{"compound": "Ge3SSe2", "space_group": "C2/c", "method": "DFT (PBEsol)", "ΔEf [eV per atom]": -0.25}
{"compound": "Ga2Ge2O7", "space_group": "C2/m", "method": "DFT (PBEsol)", "ΔEf [eV per atom]": -1.75}